Q: What does HSE06 give for Mg on Ga's site next to P on N's site in wurtzite GaN in P63mc (remark: Mg_Ga–P_N can rearrange into a lower defect)?
A: The association energy ((Mg$_\text{Ga}$-P$_\text{N}$)$^{×}$ formed from Mg$_\text{Ga}$′ + P$_\text{N}^{•}$, > 0 is attractive) is 0.65 eV and the association energy ((Mg$_\text{Ga}$-P$_\text{N}$)′ formed from Mg$_\text{Ga}$′ + P$_\text{N}^{×}$, > 0 is attractive) is -0.26 eV.

Q: What does HSE06 give for the point defect C$_\text{P}$ in chalcopyrite SnMgP$_2$ (remark: further charges may be stable)?
A: The (-/0) defect level above the top of the valence band is 0.35 eV and the (-/0) defect level below the bottom of the conduction band is 1.75 eV.

Q: What does r2SCAN give for SnAl$_4$O$_7$ in Pmn2$_1$, no. 31?
A: The nearest-neighbour bond length d(Al–O) is 1.70 Å and the nearest-neighbour bond length d(Sn–O) is 2.19 Å.

Q: What does r2SCAN give for V at infinite dilution in AlCu$_3$ in Pmmn, no. 59 (remark: it replaces Al; with a chemical potential of -0.69 eV for the replaced atom)?
A: The enthalpy of solution from the pure element is 0.66 eV.

Task: estimate the DD-RSH-CAM result for the point defect Be$_\text{B}$ in Sn$_5$BF$_{13}$ in P2$_1$/c, no. 14.
Answer: (-/+) defect level above the top of the valence band 2.75 eV and (-/+) defect level below the bottom of the conduction band 3.73 eV

Q: What does r2SCAN with HSE06 band edges give for the point defect S$_\text{Zn}$ in 15R-zinc(II) sulfide in R3m, no. 160 (Wyckoff site 3a, x = 0, y = 0, z = 0)?
A: The luminescence band width at 300 K for capture of a hole by the defect with charge -1 is 0.52 eV.

Q: What does r2SCAN with HSE06 band edges give for the point defect Al$_\text{Se}$ in chalcopyrite copper aluminium diselenide (at the defect's most favorable μ limit)?
A: The formation energy in the +1 charge state with the Fermi level at the valence band maximum is 3.23 eV, the formation energy in the 0 charge state with the Fermi level at the valence band maximum is 4.32 eV, the formation energy in the -1 charge state with the Fermi level at the valence band maximum is 6.16 eV and the formation energy in the -2 charge state with the Fermi level at the valence band maximum is 8.63 eV.

Q: What does HSE06 give for the point defect Sb$_\text{Te}$ in zinc telluride?
A: The PL band width W(300 K) for electron capture by the 0 state is 0.24 eV.

Q: What does r2SCAN+rVV10 with HSE06 band edges give for the point defect S$_\text{O}$ in bismuth oxide iodate in Pca2$_1$, no. 29 (4a site (0.15, 0.7, 0.23), in equilibrium with the host's decomposition products) (remark: further charges may be stable)?
A: The formation energy for E$_F$ in the middle of the band gap is 8.34 eV.

Q: What does r2SCAN with HSE06 band edges give for the point defect V$_\text{Cd}$ in ordered Cd$_{0.5}$Zn$_{0.5}$S in Pmc2$_1$, no. 26 (remark: further charges may be stable)?
A: The ZPL of the conduction-band-to-defect transition (initial charge state -1) is 1.45 eV, the Franck-Condon shift d$_{FC}$ for capture of an electron by a center of charge -1 is 0.33 eV, the average phonon energy for electron capture in charge state -1 is 23 meV, the lower limit of the Huang-Rhys parameter for electron capture at q = -1 is 14.4, the classical NMP barrier (e⁻ capture, initial charge state -1) is 0.95 eV and the emission peak energy for radiative electron capture in charge state -1 is 1.12 eV.

Task: estimate the r2SCAN with HSE06 band edges result for the point defect Cu$_\text{i}$ in calcium difluoride in Fm-3m, no. 225.
Answer: (-/0) defect level above the top of the valence band 7.50 eV and (-/0) defect level below the bottom of the conduction band 1.94 eV

Q: What does r2SCAN+rVV10 give for ZnNiBa$_2$ in Amm2, no. 38?
A: The nearest-neighbour bond length d(Ni–Zn) is 2.44 Å, the nearest-neighbour bond length d(Ba–Ni) is 3.12 Å and the nearest-neighbour bond length d(Ba–Zn) is 3.28 Å.

Q: What does r2SCAN give for the (100) surface of VPd3 in Pm-3m (ending in 2 Pd over VPd)?
A: The work function is 4.7 eV.

Task: estimate the r2SCAN result for TaTi$_4$C$_5$ (110) in I4/m, no. 87 (TiC-terminated, with TiC and TaC beneath).
Answer: work function 3.7 eV

Q: What does r2SCAN+rVV10 with HSE06 band edges give for the point defect H$_\text{i}$ in AlIn$_2$As$_3$ in I-4m2, no. 119 (at the defect's most favorable μ limit)?
A: The formation energy in the +1 charge state with the Fermi level at the valence band maximum is 1.17 eV and the formation energy in the -1 charge state with the Fermi level at the valence band maximum is 2.66 eV.

Task: estimate the r2SCAN result for Al$_\text{C}$–Al$_\text{C}$ in cubic diamond (carbon).
Answer: association energy ((Al$_\text{C}$-Al$_\text{C}$)$^{•}$ formed from Al$_\text{C}^{×}$ + Al$_\text{C}^{•}$, > 0 is attractive) 2.85 eV, association energy ((Al$_\text{C}$-Al$_\text{C}$)$^{×}$ formed from Al$_\text{C}^{×}$ + Al$_\text{C}^{×}$, > 0 is attractive) 2.51 eV, association energy ((Al$_\text{C}$-Al$_\text{C}$)′ formed from Al$_\text{C}$′ + Al$_\text{C}^{×}$, > 0 is attractive) -0.27 eV and association energy ((Al$_\text{C}$-Al$_\text{C}$)′′ formed from Al$_\text{C}$′ + Al$_\text{C}$′, > 0 is attractive) -3.73 eV

Q: What does HSE06 give for the (010) surface of Hf3TiO8 in P-1 (ending in 2 O over 2 O and 2 Hf, from the bulk band edges)?
A: The CBM depth below vacuum is 3.7 eV.

Q: What does HSE06 give for the (11-1) surface of Na2CaP2S6·8H2O in C2/c (ending in S over NaPS, from the bulk band edges)?
A: The CBM depth below vacuum is 2.1 eV.

Q: What does HSE06 give for Ba vacancy in BaLa2ZnS5 in I4/mcm?
A: The (2-/0) defect level above the top of the valence band is 0.67 eV and the (2-/0) defect level below the bottom of the conduction band is 1.66 eV.

Q: What does HSE06 give for Ge vacancy in Lu2Ge2O7 in P-1 (site 2i at 0.3 0.33 0.73) (remark: further charges may be stable)?
A: The (4-/2-) defect level above the top of the valence band is 2.98 eV and the (4-/2-) defect level below the bottom of the conduction band is 2.32 eV.

Task: estimate the r2SCAN+U result for HfNiF$_6$ (210) in Fm-3m, no. 225 (terminated by F (out of NiHfF$_4$), with a half layer of F, NiHfF$_3$ (out of NiHfF$_4$) and 2 F beneath).
Answer: outward displacement of the outermost F atoms relative to the slab centre -0.02 Å

Task: estimate the DD-RSH-CAM result for F vacancy in BaAgTeF in P4/nmm.
Answer: (0/+) defect level above the top of the valence band 1.88 eV, (0/+) defect level below the bottom of the conduction band 1.23 eV, (-/0) defect level above the top of the valence band 3.05 eV and (-/0) defect level below the bottom of the conduction band 0.06 eV

Q: What does HSE06 give for Gd$_2$GeO$_5$ (001) in Pnma, no. 62 (O-terminated, with Gd beneath, from the bulk band edges)?
A: The ionization potential (IP) is 6.4 eV.

Q: What does r2SCAN give for HfSc$_5$N$_4$ in C2/m, no. 12?
A: The density of states at the Fermi energy including spin-orbit interaction is 0.33 per eV per atom and the cohesive energy including spin-orbit coupling is 6.23 eV atom⁻¹.

Q: What does r2SCAN with HSE06 band edges give for Lu vacancy in M'-LuTaO4 in P2/c (in the growth that favours it most) (remark: further charges may be stable)?
A: The formation energy for E$_F$ in the middle of the band gap is 1.93 eV.

Task: estimate the HSE06 result for the (010) surface of Sr2SnS4 in Ama2 (ending in half a plane of Sr over S, from the bulk band edges).
Answer: CBM depth below vacuum 1.7 eV

Q: What does r2SCAN with HSE06 band edges give for the point defect Tb$_\text{Ba}$ in GaZnBaF$_7$ in P2$_1$/c, no. 14 (remark: 4f levels left out)?
A: The (0/+) defect level above the top of the valence band is 5.79 eV and the (0/+) defect level below the bottom of the conduction band is 1.61 eV.

Task: estimate the r2SCAN+rVV10 result for distrontium nitride (0001) in R-3m, no. 166 (Sr-terminated, with N beneath).
Answer: work function 3.4 eV

Task: estimate the r2SCAN result for the neutral point defect V$_\text{Co}$ in AlCoMn$_2$ in F-43m, no. 216 (in the cobalt-rich limit).
Answer: E$_f$ 1.4 eV

Q: What does r2SCAN+rVV10 give for the (-111) surface of C12H12Br3N2Sb in P-1 (ending in H (out of CH2) over H, half a plane of H, half a plane of H, CH (out of CH2) and C)?
A: The average surface stress (f$_{xx}$ + f$_{yy}$)/2 (positive in tension) is 0.1 N/m.

Q: What does HSE06 give for Ni$_4$Ti$_3$Sb$_4$ (001) in I-42m, no. 121 (terminated by a half layer of Ni, with TiSb$_2$ beneath, from the bulk band edges)?
A: The CBM depth below vacuum is 4.0 eV.

Q: What does r2SCAN+rVV10 give for the (100) surface of Cs3CdCl5 in I4/mcm (ending in CsCl2 over CsCdCl)?
A: The outward displacement of the outermost Cl atoms relative to the slab centre is 0.02 Å and the outward displacement of the outermost Cs atoms relative to the slab centre is 0.04 Å.